With r2SCAN+SOC, we obtain for the point defect V_Y^{×} (site 2 of 2) in Y3RhPd2In2Sn (space group Cm, monoclinic) (27-atom cell) a density of states within about 0.4 eV of the Fermi level of 0.619 states/eV per atom.
With DFT-HSE06, we obtain for the point defect V_N^{×} (site 2 of 4) in ordered Zr0.625Ti0.375N (space group Cmm2, orthorhombic) (32-atom cell) a density of states within about 0.4 eV of the Fermi level of 0.310 states/eV per atom.
Calculations on CaIr2In7 (space group I4/mmm, tetragonal) with optB88-vdW yield a density of states within about 0.4 eV of the Fermi level of 0.506 states/eV per atom.
With HISS, we obtain for Sn2Si5C4Ge3 (space group P1, triclinic) a density of states within about 0.4 eV of the Fermi level of 0.082 states/eV per atom.
Calculations on the point defect V_Pd^{×} (site 3 of 3) in Ca6Pd5Ag (space group Cmmm, orthorhombic) (36-atom cell) with HSE12s yield a density of states within about 0.4 eV of the Fermi level of 0.312 states/eV per atom.
Calculations on ScCo2Mg (space group Cmcm, orthorhombic) with optB88-vdW yield a density of states within about 0.4 eV of the Fermi level of 0.943 states/eV per atom.
Calculations on the point defect Li_Ga (4-fold site) in Sr2Ni4Ga3Sn (space group C222, orthorhombic) (1 in 9) with DFT-r2SCAN yield a density of states within about 0.4 eV of the Fermi level of 0.595 states/eV per atom.
Calculations on the point defect P_Se (site 4 of 7) in Hf2Zr3Se7Te3 (space group P1, triclinic) (1 in 14) with HSE06+D3(BJ) yield a density of states within about 0.4 eV of the Fermi level of 0.113 states/eV per atom.
With DFT-PBEsol, we obtain for the point defect Hf_Ni in B2 NiMn (1 in 16) a density of states within about 0.4 eV of the Fermi level of 0.821 states/eV per atom, a spin polarisation near the Fermi level of -38.36 %, a net spin moment of the cell of 65.13 μB and a largest spin moment on one atom of 3.390 μB.
Calculations on a neutral S vacancy (site 2 of 2) in La4PtSeS2 (space group P2/m) (32-atom cell) with r2SCAN+D3(BJ)+SOC yield a density of states within about 0.4 eV of the Fermi level of 0.733 states/eV per atom.
With r2SCAN+D3(BJ), we obtain for the point defect Sb_Ni in NiSe (space group R-3m, rhombohedral) (1 in 14) a density of states within about 0.4 eV of the Fermi level of 0.732 states/eV per atom.
Calculations on the point defect v_Br^{×} in Rb2LiVBr6 (space group P-3m1, trigonal) (30-atom cell) with DFT-PBEsol yield a density of states within about 0.4 eV of the Fermi level of 0.400 states/eV per atom, a spin polarisation near the Fermi level of 100 %, a net spin moment of the cell of 7 μB and a largest spin moment on one atom of 2.104 μB.
With HISS, we obtain for the point defect Al_B in BaAg2BSe4 (space group I-42m, tetragonal) (1 in 4) a density of states within about 0.4 eV of the Fermi level of 0.282 states/eV per atom.
Calculations on Y substituting for Ta in AlB2-type TaB2 (space group P6/mmm) (12.5% Y) with DFT-r2SCAN yield a density of states within about 0.4 eV of the Fermi level of 0.292 states/eV per atom.
With OFR2, we obtain for the point defect Ca_Nb in 211 MAX phase Nb2AlC (25% Ca) a density of states within about 0.4 eV of the Fermi level of 0.536 states/eV per atom.
With PBEsol+SOC, we obtain for Ti substituting for Yb in YbCo2 (space group Fd-3m) (12.5% Ti) (remark: 4f moments left out) a density of states within about 0.4 eV of the Fermi level of 1.287 states/eV per atom, a net spin moment of the cell of 11.2 μB, a largest spin moment on one atom of 0.901 μB and a largest orbital moment on one atom, in size of 0.079 μB.
With DFT-r2SCAN, we obtain for a neutral C interstitial in CrRh2Co (space group I4/mmm) (32-atom cell) a density of states within about 0.4 eV of the Fermi level of 1.071 states/eV per atom, a spin polarisation near the Fermi level of 8.96 %, a net spin moment of the cell of 34.67 μB and a largest spin moment on one atom of 2.577 μB.
With DFT (LDA), we obtain for a vanadium atom occupying a Cr lattice site in Sc2CrC2 (space group C2/m, monoclinic) (1 in 6) a density of states within about 0.4 eV of the Fermi level of 0.631 states/eV per atom.
With DFT-r2SCAN, we obtain for the point defect V_Mo^{×} in NbWMoCo5 (space group Amm2, orthorhombic) (32-atom cell) (remark: doubtful) a density of states within about 0.4 eV of the Fermi level of 0.876 states/eV per atom, a spin polarisation near the Fermi level of -14.73 %, a net spin moment of the cell of 16.3 μB and a largest spin moment on one atom of 1.412 μB.
Calculations on the point defect Fe_Pt in MgPt2In (space group P4/mmm, tetragonal) (1 in 16) with r2SCAN+rVV10 yield a density of states within about 0.4 eV of the Fermi level of 0.299 states/eV per atom, a spin polarisation near the Fermi level of -3.07 %, a net spin moment of the cell of 2.079 μB and a largest spin moment on one atom of 2.709 μB.
With DFT-PBEsol, we obtain for the point defect Hf_Sm in SmRh3C (space group R-3m, rhombohedral) (1 in 7) a density of states within about 0.4 eV of the Fermi level of 1.517 states/eV per atom, a spin polarisation near the Fermi level of 77.25 %, a net spin moment of the cell of 31.78 μB and a largest spin moment on one atom of 5.226 μB.
Calculations on Sr3Pd2As3 (space group Cmcm, orthorhombic) with rev-vdW-DF2 yield a density of states within about 0.4 eV of the Fermi level of 0.368 states/eV per atom.
Calculations on the point defect Re_W (site 5 of 5) in W5MoIr5Cu (space group Pm, monoclinic) (1 in 10) with optB86b-vdW yield a density of states within about 0.4 eV of the Fermi level of 0.589 states/eV per atom.
With DFT-r2SCAN, we obtain for the point defect Bi_Ti (site 3 of 3) in Hf2ZrTi3N6 (space group Cm, monoclinic) (16.7% Bi) a density of states within about 0.4 eV of the Fermi level of 0.371 states/eV per atom.